Computed values

According to PBE, wurtzite ZnS (P63mc) (started as wurtzite) has an energy relative to the R3m structure of 1.97 meV/atom.